We ran DFT-r2SCAN on F1 I1 Sr1 (space group Pnma) and found that its computed min. direct gap is 4.85 eV.